r2SCAN+rVV10 predicts that La<sub>4</sub>Si<sub>2</sub>PO<sub>8</sub>Cl [P2<sub>1</sub>, monoclinic] has a density of 4.63 g/cm^3, an energy above the lowest-energy combination of other phases of 206 meV atom⁻¹ and an energy of cohesion of 6.52 eV/atom.

r²SCAN gives Zr<sub>2</sub>RuSb<sub>2</sub> [F-43m, cubic] a density of 7.55 g/cm^3, an energy above the lowest-energy combination of other phases of 54 meV atom⁻¹ and an energy of cohesion of 5.26 eV/atom.

r²SCAN predicts that orthorhombic-I ZrO<sub>2</sub> [Pbca, orthorhombic] has a density of 5.77 g/cm^3, an energy above the lowest-energy combination of other phases of 9 meV atom⁻¹ and an energy of cohesion of 7.51 eV/atom. Experiment gives ZrO2 (baddeleyite, P21/c) a density of 5.89 g/cm³. Experiment gives ZrO2 (monoclinic, P21/c) a cohesive energy of 7.562 eV per atom (0 K).

r²SCAN gives Ba<sub>4</sub>CoTa<sub>2</sub>NbO<sub>12</sub> [R-3m, rhombohedral] a density of 7.55 g/cm^3, an energy above the lowest-energy combination of other phases of 46 meV atom⁻¹ and an energy of cohesion of 6.53 eV/atom.

r2SCAN+rVV10 predicts that Cd<sub>2</sub>InAsTe<sub>2</sub> [Pmn2<sub>1</sub>, orthorhombic] has a density of 5.74 g/cm^3, an energy above the lowest-energy combination of other phases of 23 meV atom⁻¹ and an energy of cohesion of 2.66 eV/atom.

r²SCAN gives Sn5O6 [P21/c] a density of 5.87 g/cm^3, an energy above the lowest-energy combination of other phases of 44 meV atom⁻¹ and an energy of cohesion of 4.52 eV/atom.

r²SCAN gives RbC<sub>6</sub> [P6/mmm, hexagonal] a density of 2.87 g/cm^3, an energy above the lowest-energy combination of other phases of 50 meV atom⁻¹, an energy of cohesion of 6.64 eV/atom and a DOS at the Fermi level of 0.31 per eV per atom.

r²SCAN predicts that Ti<sub>8</sub>SnO [C222<sub>1</sub>, orthorhombic] has a density of 5.28 g/cm^3, an energy above the lowest-energy combination of other phases of 40 meV atom⁻¹, an energy of cohesion of 5.07 eV/atom and a DOS at the Fermi level of 0.74 per eV per atom.

r2SCAN+D4 predicts that TiGeTe<sub>4</sub> [Cmc2<sub>1</sub>, orthorhombic] has a density of 6.10 g/cm^3 and an energy above the lowest-energy combination of other phases of 8 meV atom⁻¹.

GGA-PBEsol predicts that Ni2MnGa [Fm-3m] has a density of 8.63 g/cm^3 and a DOS at the Fermi level of 0.64 per eV per atom. In the lab, it shows a density of 8.13 g/cm³ (L21, powder, X-ray density from cell 5.825 A, X-ray diffraction).

r2SCAN+rVV10 gives La<sub>2</sub>Zr<sub>2</sub>O<sub>7</sub> pyrochlore a density of 6.06 g/cm^3, an energy above the lowest-energy combination of other phases of -59 meV atom⁻¹ and an energy of cohesion of 7.52 eV/atom. Experimentally, it has a density of 5940 kg/m³.

r²SCAN predicts that LiNdCo<sub>26</sub>Ni<sub>14</sub>InAl<sub>3</sub>B<sub>12</sub> [R3m, rhombohedral] has a density of 8.07 g/cm^3, an energy above the lowest-energy combination of other phases of 57 meV atom⁻¹ and a DOS at the Fermi level of 0.57 per eV per atom.

r2SCAN+U+rVV10 predicts that Cu<sub>7</sub>Al<sub>2</sub>O<sub>10</sub> [P-1, triclinic] has a density of 5.74 g/cm^3 and an energy above the lowest-energy combination of other phases of 45 meV atom⁻¹.

r2SCAN+rVV10 gives Sc<sub>2</sub>Hf<sub>3</sub>N<sub>6</sub> [R-3m, rhombohedral] a density of 9.38 g/cm^3, an energy above the lowest-energy combination of other phases of 209 meV atom⁻¹, an energy of cohesion of 7.06 eV/atom and a DOS at the Fermi level of 0.19 per eV per atom.

r²SCAN gives NiS [P42/m] a density of 5.22 g/cm^3, an energy above the lowest-energy combination of other phases of 59 meV atom⁻¹, an energy of cohesion of 4.21 eV/atom and a DOS at the Fermi level of 0.05 per eV per atom. Measurements on NiS (millerite, R3m) find a density of 5.4 g/cm³ (average for natural mineral samples). Measurements on NiS (phase not stated) find a cohesive energy of 797 kJ/mol, or 4.13 eV per atom (heats of formation).

r²SCAN gives CoZn [P4/mmm] a density of 8.56 g/cm^3, an energy above the lowest-energy combination of other phases of 71 meV atom⁻¹, an energy of cohesion of 3.09 eV/atom and a DOS at the Fermi level of 0.59 per eV per atom.

r²SCAN predicts that TaSiTe [P4/nmm, tetragonal] has a density of 8.59 g/cm^3, an energy above the lowest-energy combination of other phases of 59 meV atom⁻¹, an energy of cohesion of 5.39 eV/atom and a DOS at the Fermi level of 0.38 per eV per atom.

r²SCAN predicts that La<sub>3</sub>N<sub>4</sub>H<sub>3</sub> [P2/m, monoclinic] has a density of 5.29 g/cm^3, an energy above the lowest-energy combination of other phases of 19 meV atom⁻¹ and an energy of cohesion of 4.87 eV/atom.

r2SCAN+rVV10 predicts that Sr<sub>9</sub>As<sub>16</sub>Te<sub>9</sub> [Pmn2<sub>1</sub>, orthorhombic] has a density of 4.99 g/cm^3, an energy above the lowest-energy combination of other phases of 27 meV atom⁻¹ and an energy of cohesion of 3.67 eV/atom.

r²SCAN gives CoPt<sub>3</sub>Cu [R3m, rhombohedral] a density of 16.88 g/cm^3, an energy above the lowest-energy combination of other phases of 42 meV atom⁻¹, an energy of cohesion of 5.26 eV/atom and a DOS at the Fermi level of 0.66 per eV per atom.

r²SCAN predicts that Co<sub>2</sub>SiB<sub>2</sub> [Immm, orthorhombic] has a density of 6.09 g/cm^3, an energy above the lowest-energy combination of other phases of 204 meV atom⁻¹, an energy of cohesion of 5.40 eV/atom and a DOS at the Fermi level of 0.35 per eV per atom.

r2SCAN+rVV10 predicts that MnTe [P4/nmm, tetragonal] has a density of 5.27 g/cm^3 and an energy of cohesion of 3.55 eV/atom. As measured, MnTe (P63/mmc) has a cohesive energy of 585 kJ/mol (heats of formation). As measured, MnTe (hexagonal, P63/mmc) has a density of 6 g/cm³ (298 K).

r2SCAN+rVV10 gives Nb<sub>3</sub>V<sub>5</sub>O<sub>20</sub> [P4, tetragonal] a density of 4.05 g/cm^3, an energy above the lowest-energy combination of other phases of 10 meV atom⁻¹ and an energy of cohesion of 6.31 eV/atom.

GGA-PBEsol predicts that LiSr<sub>2</sub>(SO<sub>4</sub>)<sub>2</sub>(OH) [P3<sub>1</sub>, trigonal] has a density of 3.42 g/cm^3 and an energy above the lowest-energy combination of other phases of 47 meV atom⁻¹.

r²SCAN gives B<sub>14</sub>O [R3m, rhombohedral] a density of 2.40 g/cm^3, an energy above the lowest-energy combination of other phases of 220 meV atom⁻¹ and an energy of cohesion of 6.10 eV/atom.

r²SCAN gives Ca<sub>2</sub>ErTaO<sub>6</sub> [R3, rhombohedral] a density of 6.56 g/cm^3 and an energy above the lowest-energy combination of other phases of 15 meV atom⁻¹.

r²SCAN predicts that Hf<sub>2</sub>Zr<sub>5</sub>B<sub>4</sub>N<sub>4</sub> [P3m1, trigonal] has a density of 8.35 g/cm^3, an energy above the lowest-energy combination of other phases of 67 meV atom⁻¹, an energy of cohesion of 7.11 eV/atom and a DOS at the Fermi level of 0.24 per eV per atom.

r2SCAN+rVV10 predicts that K<sub>2</sub>CdO<sub>2</sub> [Pbcn, orthorhombic] has a density of 3.96 g/cm^3, an energy above the lowest-energy combination of other phases of -20 meV atom⁻¹ and an energy of cohesion of 3.10 eV/atom.

r²SCAN gives Zn<sub>2</sub>SiO<sub>4</sub> phase II a density of 4.66 g/cm^3, an energy above the lowest-energy combination of other phases of 15 meV atom⁻¹ and an energy of cohesion of 4.93 eV/atom. Experimentally, Zn2SiO4 (willemite, R-3) has a density of 4.04 g/cm³ (specific gravity of natural mineral).

r²SCAN gives Nb<sub>6</sub>HgAl [P4/nmm, tetragonal] a density of 8.98 g/cm^3, an energy above the lowest-energy combination of other phases of 88 meV atom⁻¹, an energy of cohesion of 5.37 eV/atom and a DOS at the Fermi level of 0.67 per eV per atom.

r²SCAN predicts that Li<sub>6</sub>Mg<sub>6</sub>In<sub>6</sub>Te<sub>17</sub>Se [P1, triclinic] has a density of 4.34 g/cm^3 and an energy above the lowest-energy combination of other phases of 27 meV atom⁻¹.

r²SCAN predicts that In<sub>30</sub>SnMoO<sub>32</sub> [P4mm, tetragonal] has a density of 5.93 g/cm^3, an energy above the lowest-energy combination of other phases of 40 meV atom⁻¹, an energy of cohesion of 4.19 eV/atom and a DOS at the Fermi level of 0.03 per eV per atom.